Simulation summary

formula & symmetry & system & functional & remark & result \\
\hline
Mo2Ag2Cu & I4mm & +2.4% uniaxial strain along [001] & EAM (force field) & doubtful: it relaxed to a cell whose proportions differ from the given one's by over 8% & strain energy E$_s$ 1.807 meV atom⁻¹; longitudinal stress in uniaxial tension (+) or compression (−) 1.548 GPa \\
ordered Ga$_{0.5}$Al$_{0.5}$N & No. 129 & applied [110]–[001] shear of +4.5% & PBEsol & - & strain energy E$_s$ 14.15 meV atom⁻¹; shear component of the stress tensor 11.37 GPa \\
silver aluminium sulfide (AgAlS$_2$) & No. 166 & -1% biaxial strain parallel to (0001) & PET-OMat-S (machine-learned potential) & - & strain energy E$_s$ 1.798 meV atom⁻¹; average in-plane stress (tensile positive) -1.452 GPa \\
antiferroelectric potassium cyanide & - & applied [001]–[100] shear of +2.25% & LDA & - & strain energy E$_s$ 0.113 meV atom⁻¹; shear component of the stress tensor 0.085 GPa \\
Ba$_2$CdTeO$_6$ & No. 148 & +1.2% biaxial strain parallel to (0001) & r2SCAN & - & strain energy E$_s$ 2.727 meV atom⁻¹; average in-plane stress (tensile positive) 2.458 GPa \\
Ga$_3$AlPAs$_3$ & No. 38 & biaxially strained by +1.5% in the (001) plane, cell otherwise fixed & PET-OMAD-S+D3(BJ) (machine-learned potential) & - & strain energy E$_s$ 4.780 meV atom⁻¹; average in-plane stress (tensile positive) 2.295 GPa \\
Cu$_2$Al$_2$S$_3$Te & No. 5 & +1.5% biaxial strain parallel to (100) & PBEsol & - & strain energy E$_s$ 2.339 meV atom⁻¹; average in-plane stress (tensile positive) 1.237 GPa \\
zircon-type LuPO4 & I41/amd & -1.5% uniaxial strain along [001] & r2SCAN & - & strain energy E$_s$ 2.758 meV atom⁻¹; longitudinal stress in uniaxial tension (+) or compression (−) -5.209 GPa \\
LaYTl$_2$S$_4$ & No. 10 & +2.4% biaxial strain parallel to (001) & LDA & - & strain energy E$_s$ 7.968 meV atom⁻¹; average in-plane stress (tensile positive) 2.014 GPa \\
SrSn$_4$Se$_5$ & No. 71 & [010] axis strained uniaxially by -3% & PET-OMAD-S (machine-learned potential) & - & strain energy E$_s$ 10.72 meV atom⁻¹; longitudinal stress in uniaxial tension (+) or compression (−) -4.482 GPa \\
SnGe$_5$ & No. 44 & +1.5% biaxial strain parallel to (010) & HSE06 & - & strain energy E$_s$ 5.144 meV atom⁻¹; average in-plane stress (tensile positive) 2.139 GPa \\
HfW2O8 & P-3m1 & -0.8% biaxial strain in the (0001) plane & r²SCAN+D3(BJ) & - & strain energy E$_s$ 0.734 meV atom⁻¹; average in-plane stress (tensile positive) -0.942 GPa \\
Cu4Ni2Sn3Sb3 & R32 & +2% biaxial strain in the (11-20) plane & HSE06 & doubtful & strain energy E$_s$ 5.133 meV atom⁻¹ \\
tetragonal rutile tin dioxide & - & -2% biaxial strain parallel to (110) & PBEsol & - & strain energy E$_s$ 17.14 meV atom⁻¹; average in-plane stress (tensile positive) -11.33 GPa \\
ScIn$_2$GaN$_4$ & No. 12 & biaxially strained by +3% in the (010) plane, cell otherwise fixed & PBEsol & doubtful: two programs disagree under PBEsol & strain energy E$_s$ 26.57 meV atom⁻¹ \\
GaAl$_2$N$_3$ & No. 44 & +1.5% [001] uniaxial strain, lateral dimensions fixed & MACE-MPA-0 (machine-learned potential) & - & strain energy E$_s$ 1.985 meV atom⁻¹; longitudinal stress in uniaxial tension (+) or compression (−) 3.829 GPa \\
La$_3$NOS$_2$ & No. 12 & applied [100]–[010] shear of +1.5% & r2SCAN & - & strain energy E$_s$ 0.661 meV atom⁻¹; shear component of the stress tensor 0.632 GPa \\
HfTiSi & No. 129 & [110] axis strained uniaxially by +0.8% & MACE-MPA-0 (machine-learned potential) & - & strain energy E$_s$ 0.850 meV atom⁻¹; longitudinal stress in uniaxial tension (+) or compression (−) 1.982 GPa \\
Ti2Pt2GeSi & R3m & -2.25% uniaxial strain along [0001], other dimensions held & PBEsol & - & strain energy E$_s$ 8.424 meV atom⁻¹; longitudinal stress in uniaxial tension (+) or compression (−) -7.017 GPa \\
LiScSn$_2$O$_6$ & No. 146 & [0001] axis strained uniaxially by -1.2% & PET-OMat-S (machine-learned potential) & - & strain energy E$_s$ 0.888 meV atom⁻¹; longitudinal stress in uniaxial tension (+) or compression (−) -2.138 GPa \\
Ra2AuInO4 & P4/mmm & +1.5% biaxial strain in the (110) plane, other dimensions held & PET-MAD-S 1.6 (machine-learned potential) & - & strain energy E$_s$ 4.810 meV atom⁻¹; average in-plane stress (tensile positive) 2.615 GPa \\
Bi$_2$S$_2$Se & No. 166 & +1.6% [1$\bar{1}$00] uniaxial strain, lateral dimensions fixed & PET-OMat-S+D3(BJ) (machine-learned potential) & - & strain energy E$_s$ 1.610 meV atom⁻¹; longitudinal stress in uniaxial tension (+) or compression (−) 1.201 GPa \\
AlB2-type scandium diboride & No. 191 & biaxially strained by +1.6% in the (0001) plane, cell otherwise fixed & PET-OMat-S (machine-learned potential) & - & strain energy E$_s$ 8.395 meV atom⁻¹; average in-plane stress (tensile positive) 7.933 GPa \\
wurtzite ZnO & P63mc & +4.5% shear strain between [0001] and [1-100] & r2SCAN & - & strain energy E$_s$ 2.904 meV atom⁻¹; shear component of the stress tensor 1.713 GPa \\
MgCu2SiS4 & I-42m & +1.5% biaxial strain in the (001) plane & PET-OMat-S (machine-learned potential) & - & strain energy E$_s$ 2.418 meV atom⁻¹; average in-plane stress (tensile positive) 1.300 GPa \\
Sc$_2$InN$_3$ & No. 164 & +1% [0001] uniaxial strain, lateral dimensions fixed & PET-OMat-S (machine-learned potential) & - & strain energy E$_s$ 1.279 meV atom⁻¹; longitudinal stress in uniaxial tension (+) or compression (−) 3.434 GPa \\
rock-salt PbSe & Fm-3m & +3.6% shear strain between [001] and [110] & LDA & - & strain energy E$_s$ 2.247 meV atom⁻¹; shear component of the stress tensor 0.739 GPa \\
Li$_2$BaTiO$_4$ & No. 121 & +1.5% [001] uniaxial strain, lateral dimensions fixed & PBEsol & - & strain energy E$_s$ 1.034 meV atom⁻¹; longitudinal stress in uniaxial tension (+) or compression (−) 1.648 GPa \\
ordered Mg$_{0.75}$Zn$_{0.25}$Te & No. 215 & +3% biaxial strain parallel to (111) & MS1 & - & strain energy E$_s$ 12.61 meV atom⁻¹; average in-plane stress (tensile positive) 2.013 GPa \\
zinc-blende Si$_{0.5}$Ge$_{0.5}$ & No. 216 & +3.6% biaxial strain parallel to (111) & Tersoff (force field) & - & strain energy E$_s$ 32.35 meV atom⁻¹; average in-plane stress (tensile positive) 6.386 GPa \\
La$_3$LuO$_6$ & No. 156 & [0001] axis strained uniaxially by +1.2% & PET-OMat-S (machine-learned potential) & - & strain energy E$_s$ 0.595 meV atom⁻¹; longitudinal stress in uniaxial tension (+) or compression (−) 1.042 GPa \\
Ti5In & P-62m & +1% biaxial strain in the (0001) plane, other dimensions held & SevenNet-l3i5 (machine-learned potential) & - & strain energy E$_s$ 2.481 meV atom⁻¹; average in-plane stress (tensile positive) 2.177 GPa \\